First-principles data

[r2SCAN meta-GGA] intermetallic MgRhIn₄ in I4/mcm, #140: formation enthalpy = -0.30 eV atom⁻¹
[DFT (PBEsol)] intermetallic Pt₃Cu₃Al₂ in Pmmm, #47: magnetic moment = 0.00 μB/atom
[r2SCAN+U with independent particles and r2SCAN+U's gap] monoclinic gadolinium molybdate: V_d = 16.3, polarization anisotropy of the absorption onset = 0.03 eV, high-frequency dielectric constant ε_∞ in the independent-particle approximation = 4.93, α at λ = 589 nm = 0.00 per μm, theoretical maximum solar cell efficiency for a film 50 nm thick = 0.1 %
[Meep, on r2SCAN] intermetallic LaPtAg in Cmcm, #63: WGP extinction ratio at 248 nm = 25.3 dB, WGP transmittance at 248 nm = 45 %
[HSE06+D3] Ga₄SiSb₂Te in I4̄2m, #121: formation enthalpy = -0.17 eV atom⁻¹
[r2SCAN meta-GGA] Hf3CuSi3 in C2/m, (312) surface: surface energy = 2.04 J m⁻²
[r2SCAN meta-GGA] titanium tantalum silicide (TiTaSi) in Fddd, #70: shear modulus = 127 GPa, Young's modulus E = 311 GPa
[rev-vdW-DF2] strontium gallium phosphide (SrGa₂P₂) in R3̄m, #166: magnetic moment = 0.00 μB/atom
[Boltzmann equation in r2SCAN] α-sodium aluminate in R3̄m, #166: off-diagonal fraction κ_OD/κ_L at 300 K (BTE, r2SCAN) = 1.00 %, ratio of largest to smallest principal lattice thermal conductivity at 300 K from the phonon Boltzmann equation at the r²SCAN level = 2.10, minimum over directions of the lattice thermal conductivity κ_l at 300 K from r2SCAN Boltzmann transport = 13.27 W/mK, average phonon broadening relative to mode frequency at 300 K from the BTE with the r2SCAN functional = 1.10 %, mean phonon thermal conductivity at 300 K calculated with the r2SCAN functional = 22.98 W/mK
[PBEsol, with HSE06's band energies] calcite-type GaBO3 in R-3c, carriers: electrons: electron mobility μ_e along the most favorable axis, from full electron–phonon matrix elements = 80 cm2/V·s, μ_n in the basal plane of a hexagonal, trigonal or tetragonal structure = 80 cm2/V·s, c-axis electron mobility (tetragonal, trigonal or hexagonal) = 26 cm2/V·s, product of the electron mobility and the 3/2 power of the relative DOS effective mass = 34 cm2/V·s, momentum relaxation time τ_m of electrons = 21 fs, thermopower magnitude at an electron density of 10¹⁸ cm⁻³ from the same model = 390 uV/K
[r2SCAN+rVV10] CdIn2GeP4 in I-42m: lattice thermal conductivity along the most conductive direction at 300 K (BTE, r2SCAN) = 20.23 W/mK
[r2SCAN meta-GGA] MgCd2Se2S in Cmc21: electronic contribution to the dielectric constant from r2SCAN = 5.25
[r2SCAN meta-GGA] Mn3Ga2Al in Cmmm: average volume per atom = 14.0 A^3/atom
[r2SCAN meta-GGA] Ta₅Si₃N in P6₃/mcm, #193: calculated density = 12.93 g/cm^3, energy relative to competing phases = 57 meV/atom, atomization energy per atom = 7.26 eV atom⁻¹, N(E_F) = 0.33 per eV per atom
[r2SCAN, harmonic] lanthanum beryllate in C2/c, #15: softest optical mode frequency at the Γ point (r2SCAN, negative for an unstable mode) = 56 cm^-1, highest zone-centre mode frequency from r²SCAN, neglecting LO–TO splitting = 831 cm^-1, lowest cell-doubling phonon frequency (r2SCAN, negative if imaginary) = 32 cm^-1, r²SCAN minimum phonon frequency (negative if imaginary, otherwise set to 0) = 0 cm^-1, highest frequency in the r²SCAN phonon dispersion = 909 cm^-1, avg. phonon freq. (DFT, r2SCAN) = 407 cm^-1
[r2SCAN meta-GGA] intermetallic CaNiIn₄ in Cmcm, #63: lowest plasma frequency ω_p along any direction = 4.04 eV, largest plasma energy ħω_p along any direction = 5.93 eV, a-axis plasma energy ħω_p = 5.93 eV, plasma frequency along the b axis = 4.04 eV, c-axis plasma frequency = 5.00 eV, RMS Fermi velocity v_F,rms = 8.12 10⁵ m/s
[r2SCAN meta-GGA] calcium zinc germanide (Ca₃Zn₂Ge₃) in Cmcm, #63: calculated density = 4.53 g/cm^3, energy relative to competing phases = 49 meV/atom, atomization energy per atom = 3.21 eV atom⁻¹, N(E_F) = 0.08 per eV per atom
[Meep, on r2SCAN] FeB-type hafnium monosilicide: contrast of the reticle's dense line/space pattern = 94.2 %, two-pitch best-focus delta of the mask = 6.3 nm
[G0W0 from r2SCAN] cesium tellurite in P321, #150: computed E_g,dir − E_g (G0W0, no excitonic effects) = 0.21 eV
[r2SCAN meta-GGA] defect chalcopyrite zinc thiogallate in I4̄, #82: average volume per atom = 21.0 A^3/atom
[rev-vdW-DF2] α-cadmium sulphate: calculated density = 4.67 g/cm^3, energy relative to competing phases = -87 meV/atom; vs lab value: density = 4.691 g/cm³ (orthorhombic)
[harmonic phonons (r2SCAN+U, with PBEsol+U's Born charges)] radium manganese titanium oxide (Ra₄MnTiO₈) in Cmmm, #65, element: Ra: minimum Γ-point optical phonon frequency using r2SCAN with a Hubbard U correction (imaginary modes negative) = -128 cm^-1, highest Γ-point phonon frequency without LO-TO splitting (r2SCAN+U) = 648 cm^-1, minimum phonon frequency over cell-doubling q-points calculated with r2SCAN+U (negative values indicate imaginary modes) = -129 cm^-1, r2SCAN+U most negative phonon frequency (0 if no imaginary modes) = -129 cm^-1, maximum phonon frequency (r2SCAN+U) = 649 cm^-1
[r2SCAN meta-GGA] vanadium manganese silicide (V₃Mn₃Si₂) in R32, #155: calculated density = 6.46 g/cm^3, energy relative to competing phases = 33 meV/atom, atomization energy per atom = 4.54 eV atom⁻¹, N(E_F) = 0.65 per eV per atom
[phonons at Γ and the response to a field (r2SCAN+rVV10)] bismuth magnesium telluride (Bi₄MgTe₇) in P3̄m1, #164: ε_static as supplied to AMSET = 58.7, effective polar phonon energy = 17 meV